DFT results

A Ga atom (bonded to 4 O at 1.80 to 1.91 Å) in InGaZnO₄ (amorphous, low density, 4.75 g/cm³) (defect-free, melt-quenched sample 2) was studied in r²SCAN (remark: such values missed their lab check; a learned potential made the glass), where its ⁷¹Ga quadrupole coupling C_Q (eQV_zz/h) equals -19.9 MHz and its EFG asymmetry parameter η equals 0.79.
Within HSE06 on r²SCAN geometries, a Ga atom (bonded to 4 O at 1.81 to 1.86 Å) in amorphous multicomponent oxide with In, Ga and Zn cations in a mole ratio of 1:1:2 (defect-free, melt-quenched sample 2) (remark: such values missed their lab check; a learned potential made the glass) is found to have a ⁷¹Ga quadrupole coupling C_Q (eQV_zz/h) of 12.4 MHz.